First-principles data

compound  symmetry  functional  result
Bi2(SeO3)2(SeO4)  C2/c  r2SCAN+rVV10  D_calc 6.23 g/cm³; signed distance to the hull of all other phases (positive above) -23 meV/atom; cohesive energy per atom 3.84 eV atom⁻¹
AuZn23Cd8Te32  P-42m  r2SCAN+rVV10  magnetic moment per atom 0.00 μ_B/atom